Simulation summary

VNbO4 (C2/m) by r2SCAN+D3(BJ)-ATM -> net spin moment 0.33 μB per atom
Co2PtAl3 (P2/m) by GGA-PBEsol -> atomic volume 12.3 Å^3/atom
Ni2Cu3Al4In (Cm) by GGA-PBEsol -> atomic volume 13.9 Å^3/atom
KHBr2 (I4/mcm), (100) surface, 14.5 Å film by HSE -> film thickness measured between the outermost atomic centers 14.11 Å, separation of the closest pair of atoms 1.507 Å
Cd4Hg2S5Te (C222), neutral Te-on-S antisite (site 1 of 3), 24-atom cell by DD-r2SCANH -> calculated largest E_g near the Fermi energy 1.353 eV, calculated energy gap between occupied and unoccupied states 1.353 eV
BaIr2In5(010) surface (Immm), 11.8 Å film by r²SCAN -> average DOS within approximately ±0.2 eV of the Fermi level 0.541 states/eV per atom
CaTlI3 (P2_1/m), free-standing 2D crystal, 4 layers by HSE -> calculated E_gap 3.97 eV
CaGa4 (Fmmm) by r²SCAN -> average DOS within approximately ±0.4 eV of the Fermi level 0.203 states/eV per atom